{"formula": "bare m-HfO2(-111) surface", "case": "surface O atom (bonded to 3 Hf, and to Cl of the adsorbate; 0.5 Å below the adsorbate-free surface's top heavy atom) beside intact adsorbed ClF3, areal coverage of 0.76 per square nanometer", "xc": "r2SCAN+rVV10", "remark": "at best metastable, as a reacted form is lower", "minimum O–Hf bond length [Å]": 2.22, "longest O–Hf bond length [Å]": 2.39, "O–Cl(ads) bond length [Å]": 1.91}
{"formula": "α-cristobalite SiO2(101) surface with 4.9 single silanol groups per nm²", "case": "band of the O-H stretch of weakly hydrogen-bonded OH bonded to Si (the higher in wavenumber of 2 such; one mode per cell) at the reacting site before the step Ga-O-H* + HfCl4 → Ga-O-HfCl3* + HCl (earlier: GaMe3 binds at O-H and loses Me as CH4, then H2O replaces the grafted group's Me with OH, releasing CH4 (twice)), simulation cell of 1.6 nm²", "xc": "r2SCAN+rVV10", "mean length of the bonds involved in the stretch [Å]": 0.964, "Cartesian IFC between the bonded atoms in the bond direction [eV/Å²]": 48.9, "HB length (H...O) [Å]": 2.57}